formula  space group  system  functional  remark  result
cubic LuWF₆  Fm3̄m  -  r2SCAN  -  volume 18.3 Å^3/atom
rhombohedral BaSrTl₂I₆  R3  -  PBE0  -  theoretical E_gap 4.95 eV
tetragonal Ti₂Ni₂Au  P4/mbm  -  HISS  -  density of electronic states g(E) within roughly 0.2 eV on either side of the Fermi level 0.342 states/eV per atom
monoclinic SnBiS  C2/m  pressurized to 6 GPa  TM  -  density of electronic states g(E) within roughly 0.2 eV on either side of the Fermi level 0.217 states/eV per atom
orthorhombic DyRuNi  Imma  (100) plane strained biaxially by -1.2%  PBEsol  doubtful: the cells may be in different spin or electronic states, so their differences needn't come from the stated change  magnetic moment per atom 1.63 Bohr magnetons per atom
hexagonal Mo₂VN  P6₃/mmc  -  SevenNet-0 (machine-learned potential)  -  minimum optical phonon frequency ω_min at the Γ point (imaginary modes negative) 20.83 cm⁻¹
orthorhombic Pt₆Ag₂Zn  Fmmm  (001) plane strained biaxially by +3.6%  HISS  -  density of electronic states g(E) within roughly 0.2 eV on either side of the Fermi level 0.487 states/eV per atom; energy difference ΔE with respect to the unstrained lattice 28.40 meV atom⁻¹; mean in-plane stress (negative in compression) 7.219 GPa
rhombohedral In₂Ga₂AsSb₃  R3̄m  -1.5% [0001] uniaxial strain  r2SCAN  -  lattice parameter along the a axis 4.093 angstrom; length of lattice vector c 40.62 angstrom; density 6.841 g cm⁻³; average distance from each atom to its closest neighbor 2.833 angstrom; minimum distance from In to its nearest neighbors 2.831 angstrom; longest center-to-vertex distance in the In coordination polyhedron 3.091 angstrom
monoclinic Sr₃Mg₂P₄  C2/m  -  LAK  doubtful: it includes the strain energy of another functional's geometry  formation energy from the elements -1.10 eV/atom
Sn4Si9C  Cm  -  PET-MAD-S 1.6 (machine-learned potential)  -  formation energy from the elements 0.27 eV/atom
orthorhombic CS₂  Cmce  -  DD-r²SCANH  -  theoretical E_gap 5.78 eV
monoclinic MgIn₂SeSTe₂  Pc  -  MACE-MPA-0+D3(BJ) (machine-learned potential)  -  transverse elastic wave velocity in the polycrystal 1.696 km/s; θD^el 180.4 K
cubic VAg₃  Pm3̄m  -  RPA@PBEsol  doubtful: it includes the strain energy of another functional's geometry  formation energy from the elements 0.32 eV/atom
monoclinic ordered In₂S₀.₅Se₂.₅  C2/m  -  PET-OMAD-S (machine-learned potential)  without LO-TO splitting  maximum zone-center phonon frequency (no LO-TO splitting) 221 cm⁻¹
orthorhombic ZnZrO₃  Pnma  -  rigid-ion Morse (force field)  -  minimum optical phonon frequency ω_min at the Γ point (imaginary modes negative) -27.40 cm⁻¹
monoclinic HfZrW₂C₄  P2/m  -  r2SCAN  -  volume 11.4 Å^3/atom